Simulation summary

At the r2SCAN level, Ta-segregated Mo(001)/TiN(001) coincidence interface (one solute per 0.79 nm² of interface, lattice-matched at 8:9 surface cells with a 45° twist, mismatch strain of -0.7% and -0.7% taken up by TiN) (remark: this method missed its lab check; an idealized interface, with no sites tried inside the TiN) shows a change in ideal work of separation per segregant atom, Rice-Wang thermodynamic model, segregant on the Mo fracture surface (negative if embrittling) of 0.26 eV and a change in ideal work of separation per area, solute remaining on the Mo surface of 0.05 J m⁻².
At the RPBE//r²SCAN+rVV10 level, hexamethyldisilazane adsorbed on bare ruthenium(0001) (1.01 nm² supercell) (remark: not checked against measurements) shows a molecular ΔE_ads (negative for binding) of 0.82 eV.